{"compound": "amorphous InGaZnO4 with a low mass density of 4.75 g cm⁻³", "system": "Zn atom (bonded to 4 O; 3.91 Å from the defect) at an O vacancy (charge 0; the missing O was bonded to 1 In and 2 Ga; nearest metals Ga at 1.5 Å, In at 1.9 Å, Ga at 2.7 Å, Zn at 3.2 Å and Zn at 3.3 Å)", "method": "HSE06 on r²SCAN geometries", "remark": "such values missed their lab check; a learned potential made the glass", "QCC C_Q for Zn-67 [MHz]": 22.3}
{"compound": "Hf3 Te2", "space_group": "No. 139", "system": "r2SCAN structure", "method": "r2SCAN meta-GGA", "remark": "without dispersion, so weakly bound layers or chains may lie too far apart", "ρ₀λ product along a (constant mean free path approximation) [×10⁻¹⁶ Ω m²]": 19.0, "ρ₀λ product along c (constant mean free path approximation) [×10⁻¹⁶ Ω m²]": 278, "ρλ product (constant mean free path, from the direction-averaged conductivity) [×10⁻¹⁶ Ω m²]": 27.6}